Computed values

1. phosphosilicate glass with one P to eight Si (modelled as Si32P4O74), reaction P=O + HF → P(F)-OH of one molecule with one P=O bond, at one 1.45 Å bond picked for a low product, with the attacked P bonded to 4 O, and the double bond's O to 1 P, with the molecule beside it, before it reacts: r²SCAN+rVV10 (remark: the glass is a bond-switching model) distance from the attacked P to the double bond's O 1.47 Å, distance from the attacked P to the molecule's F 3.29 Å, distance from the molecule's F to the transferred H 0.98 Å, distance from the double bond's O to the transferred H 1.49 Å
2. BPSG with an atomic ratio B:P:Si = 3:2:14 (modeled as Si28B6P4O75), reaction P=O + H2O → P(OH)-OH of one molecule with one P=O bond, at one 1.45 Å bond picked as typical, with the attacked P bonded to O at 1.45, O at 1.56, O at 1.57 and O at 1.61 Å, and the double bond's O to 1 P, in the product: r²SCAN+rVV10 (remark: the glass is a bond-switching model) distance from the attacked P to the double bond's O 1.60 Å, distance from the attacked P to the molecule's O 1.64 Å, distance from the molecule's O to the transferred H 2.04 Å, distance from the double bond's O to the transferred H 0.98 Å